First-principles data

* CoNiAs2 (space group P-3m1): r2SCAN meta-GGA interband imaginary permittivity ε″ at 0.5 eV 78, interband imaginary permittivity ε″ at 0.75 eV 46, interband imaginary permittivity ε″ at 1 eV 30, interband imaginary permittivity ε″ at 1.25 eV 25, interband imaginary permittivity ε″ at 1.5 eV 22, interband imaginary permittivity ε″ at 2 eV 14
* CaMgAu2Ga (space group I-4m2): r2SCAN meta-GGA interband imaginary permittivity ε″ at 0.5 eV 103, interband imaginary permittivity ε″ at 0.75 eV 46, interband imaginary permittivity ε″ at 1 eV 28, interband imaginary permittivity ε″ at 1.25 eV 25, interband imaginary permittivity ε″ at 1.5 eV 23, interband imaginary permittivity ε″ at 2 eV 8.8
* Ga3Ge (space group P4/mmm): r2SCAN meta-GGA interband imaginary permittivity ε″ at 0.5 eV 124, interband imaginary permittivity ε″ at 0.75 eV 68, interband imaginary permittivity ε″ at 1 eV 42, interband imaginary permittivity ε″ at 1.25 eV 26, interband imaginary permittivity ε″ at 1.5 eV 20, interband imaginary permittivity ε″ at 2 eV 16
* Cu5ZnAl2 (space group I4/mmm): r2SCAN meta-GGA interband imaginary permittivity ε″ at 0.5 eV 30, interband imaginary permittivity ε″ at 0.75 eV 25, interband imaginary permittivity ε″ at 1 eV 20, interband imaginary permittivity ε″ at 1.25 eV 10, interband imaginary permittivity ε″ at 1.5 eV 7.3, interband imaginary permittivity ε″ at 2 eV 6.5
* AcIr3Ge2 (space group P6/mmm): r2SCAN meta-GGA interband imaginary permittivity ε″ at 0.5 eV 34, interband imaginary permittivity ε″ at 0.75 eV 33, interband imaginary permittivity ε″ at 1 eV 25, interband imaginary permittivity ε″ at 1.25 eV 20, interband imaginary permittivity ε″ at 1.5 eV 25, interband imaginary permittivity ε″ at 2 eV 15
* IrCuZn3 (space group C2/m): r2SCAN meta-GGA interband imaginary permittivity ε″ at 0.5 eV 64, interband imaginary permittivity ε″ at 0.75 eV 51, interband imaginary permittivity ε″ at 1 eV 32, interband imaginary permittivity ε″ at 1.25 eV 30, interband imaginary permittivity ε″ at 1.5 eV 26, interband imaginary permittivity ε″ at 2 eV 18
* Sr2CaPd3Sb4 (space group P-4m2): r2SCAN+rVV10 interband imaginary permittivity ε″ at 3 eV 11, interband imaginary permittivity ε″ at 5 eV 7.6
* LaSc3Al8 (space group R3m): r2SCAN meta-GGA interband imaginary permittivity ε″ at 3 eV 17, interband imaginary permittivity ε″ at 5 eV 8.9
* La2CuAu3Ga4 (space group P-4m2): r2SCAN meta-GGA interband imaginary permittivity ε″ at 0.5 eV 63, interband imaginary permittivity ε″ at 0.75 eV 37, interband imaginary permittivity ε″ at 1 eV 29, interband imaginary permittivity ε″ at 1.25 eV 23, interband imaginary permittivity ε″ at 1.5 eV 20, interband imaginary permittivity ε″ at 2 eV 17
* BaTiSeS2 (space group C2221): r2SCAN meta-GGA interband imaginary permittivity ε″ at 3 eV 6.4, interband imaginary permittivity ε″ at 5 eV 5.5
* BaAgSe2 (space group P4/mmm): r2SCAN+rVV10 interband imaginary permittivity ε″ at 3 eV 1.5, interband imaginary permittivity ε″ at 5 eV 4.4
* Ba3Zn11 (space group Immm): r2SCAN meta-GGA interband imaginary permittivity ε″ at 3 eV 12, interband imaginary permittivity ε″ at 5 eV 4.4
* BaCaSn3 (space group P42/mmc): r2SCAN meta-GGA interband imaginary permittivity ε″ at 3 eV 12, interband imaginary permittivity ε″ at 5 eV 4.7
* ZrNb2C3 (space group Immm): r2SCAN meta-GGA interband imaginary permittivity ε″ at 0.5 eV 42, interband imaginary permittivity ε″ at 0.75 eV 25, interband imaginary permittivity ε″ at 1 eV 14, interband imaginary permittivity ε″ at 1.25 eV 11, interband imaginary permittivity ε″ at 1.5 eV 9.2, interband imaginary permittivity ε″ at 2 eV 7.2
* NbVMo4 (space group P4/mmm): r2SCAN meta-GGA interband imaginary permittivity ε″ at 3 eV 21, interband imaginary permittivity ε″ at 5 eV 18
* Ru3AlSi2 (space group P4/mmm): r2SCAN meta-GGA interband imaginary permittivity ε″ at 3 eV 14, interband imaginary permittivity ε″ at 5 eV 7.8